Calculated properties

| Compound | Symmetry | Case | experiment | Method | Result |
|---|---|---|---|---|---|
| tetragonal HfIr₂Pd | P4/mmm, no. 123 | - | - | r2SCAN | ΔEf -0.77 eV/atom |
| orthorhombic YScIn | Pnma, no. 62 | without spin polarization | - | r2SCAN | crystallographic density Dx 5.20 g/cm3; cohesion energy 3.97 eV/atom; DOS(EF) 1.00 per eV per atom |
| tetragonal LuB₄ | P4/mbm, no. 127 | - | density = 7.37 g/cm³ (X-ray lattice parameters) | r2SCAN | crystallographic density Dx 7.43 g/cm3; ΔE vs. competing phases -94 meV atom⁻¹; cohesion energy 6.42 eV/atom; DOS(EF) 0.09 per eV per atom |
| trigonal Ca₃InGeI₅ | P3m1, no. 156 | - | - | optB86b-vdW | volume 36.6 Å3/atom |